Computed values

Compound; Space group; Case; Functional; Remark; Result
LiAg3Ru2O6; C2/m, monoclinic; Nb incorporated on the Ru sublattice, 1 in 6; r2SCAN; doubtful: two programs disagree under PBEsol; "D(E) averaged from about 0.4 eV below to about 0.4 eV above EF 0.198 states/eV per atom; total spin moment ms of the cell 9 μ_B; maximum local spin moment 1.295 μ_B"
TiMo3STe7; Pm, monoclinic; neutral Te monovacancy (site 7 of 7), 24-atom cell; HSE06; -; D(E) averaged from about 0.4 eV below to about 0.4 eV above EF 0.318 states/eV per atom
CaPd6In6; Immm; Au substituting for Pd (site 2 of 2), 16.7% Au; r2SCAN+SOC; -; D(E) averaged from about 0.4 eV below to about 0.4 eV above EF 0.467 states/eV per atom
Cu9ZnGa2; P4/mmm, tetragonal; neutral Zn monovacancy, 48-atom cell; HSE06; -; D(E) averaged from about 0.4 eV below to about 0.4 eV above EF 0.218 states/eV per atom
Sc2RhGeSi; C2/m; neutral Ge vacancy, 30-atom cell; r2SCAN; -; D(E) averaged from about 0.4 eV below to about 0.4 eV above EF 0.601 states/eV per atom
Y2Pt2Sn; P4/mbm, tetragonal; -; PBEsol; -; D(E) averaged from about 0.4 eV below to about 0.4 eV above EF 0.506 states/eV per atom
body-centered cubic tantalum; -; Y at a substitutional site, 3.12% Y; PBEsol; -; D(E) averaged from about 0.4 eV below to about 0.4 eV above EF 1.292 states/eV per atom
CsCl-type ruthenium aluminide; -; -; LDA; doubtful; D(E) averaged from about 0.4 eV below to about 0.4 eV above EF 0.692 states/eV per atom
V7Ir; I4/mmm, tetragonal; neutral antisite Ir on the vanadium sublattice (site 1 of 3), 32-atom cell; HISS; -; D(E) averaged from about 0.4 eV below to about 0.4 eV above EF 0.618 states/eV per atom
Pt5TlAs; P4/mmm, tetragonal; -; mTASK; -; D(E) averaged from about 0.4 eV below to about 0.4 eV above EF 0.205 states/eV per atom
cubic titanium trialuminide; -; Si incorporated on the Al sublattice, 1 in 48; TM; -; D(E) averaged from about 0.4 eV below to about 0.4 eV above EF 0.539 states/eV per atom
Mn5Si3; P63/mcm, hexagonal; -; optB88-vdW; -; D(E) averaged from about 0.4 eV below to about 0.4 eV above EF 1.149 states/eV per atom
MgLa3Al2; P4/mmm, tetragonal; Ga incorporated on the Al sublattice, 1 in 8; PBEsol; -; D(E) averaged from about 0.4 eV below to about 0.4 eV above EF 0.761 states/eV per atom
MgLa2Ni3Sb4; P-4m2, tetragonal; neutral antisite Mg on the Sb sublattice (site 3 of 3), 30-atom cell; r2SCAN+rVV10; -; D(E) averaged from about 0.4 eV below to about 0.4 eV above EF 0.384 states/eV per atom
Ag2Cu7; P-31m, trigonal; neutral Cu monovacancy (next to 6 Ag and 6 Cu), 27-atom cell; r2SCAN; -; D(E) averaged from about 0.4 eV below to about 0.4 eV above EF 0.276 states/eV per atom
TaW2MoS8; Cm, monoclinic; -; rVV10; doubtful: it relaxed to a cell whose proportions differ from the given one's by over 8%; D(E) averaged from about 0.4 eV below to about 0.4 eV above EF 0.270 states/eV per atom
Nb8V2Mo; C2/m; -; PBEsol; -; D(E) averaged from about 0.4 eV below to about 0.4 eV above EF 1.279 states/eV per atom
BaCa3Pd; Pm-3m, cubic; -; PBEsol; -; D(E) averaged from about 0.4 eV below to about 0.4 eV above EF 0.892 states/eV per atom
BaYB12; P4/mmm; -; HSE06; -; D(E) averaged from about 0.4 eV below to about 0.4 eV above EF 0.062 states/eV per atom
BaGaAl; P3m1, trigonal; neutral Al monovacancy, 54-atom cell; N12; -; D(E) averaged from about 0.4 eV below to about 0.4 eV above EF 0.719 states/eV per atom
Ta4AlGe; P4/mcc; -; optPBE-vdW; -; D(E) averaged from about 0.4 eV below to about 0.4 eV above EF 0.615 states/eV per atom
Hf5Sn3; P63/mcm; -; HSE06; -; D(E) averaged from about 0.4 eV below to about 0.4 eV above EF 0.434 states/eV per atom
Ga4N2PAs; Pm, monoclinic; -; BEEF-vdW; -; D(E) averaged from about 0.4 eV below to about 0.4 eV above EF 0.091 states/eV per atom
FeRh2Al3; P4/mmm; -; rMS-RPBEl; -; D(E) averaged from about 0.4 eV below to about 0.4 eV above EF 0.429 states/eV per atom